First-principles data

We ran r2SCAN+rVV10 on the band of the rock of NH2 bonded to Si (one mode per cell) at the reacting site after the step N-H* + SiMe3Cl → N-SiMe2Cl* + CH4 on β-Si3N4(0001) with 6.0 NH2 and 6.0 NH per nm² (1.5 nm² cell) (remark: such values missed their lab check in r2SCAN+rVV10; the product may have lower forms) and found that its harmonic frequency of the deuterated isotopologue (D replacing H) is 731 cm⁻¹.